[DFT-r2SCAN] InGaZnO₄ quenched into the amorphous state at 3 K ps⁻¹, O atom (neighbours Ga at 1.87 Å (which has 4 O), Zn at 2.09 Å (4 O), In at 2.15 Å (5 O), In at 2.27 Å (6 O); 2.25 Å from the defect) at an O vacancy (charge +2; the missing O was bonded to 2 In, 1 Ga and 1 Zn; nearest metals In at 2.0 Å, Zn at 2.1 Å, Ga at 2.3 Å, In at 2.8 Å and In at 2.8 Å) (remark: such values missed their lab check; a learned potential made the glass; includes a lasting rearrangement of the glass): ¹⁷O quadrupole coupling C_Q (eQV_zz/h) = 3.11 MHz, EFG asymmetry parameter η = 0.65